Calculated properties

r2SCAN+D3(BJ)-ATM+SOC predicts that the (110) surface of bcc Mo (film thickness 11.1 Å) has a γ_surf of 3.36 J m⁻². As measured, Mo (bcc, Im-3m) has a mean surface energy of 2.2 J/m².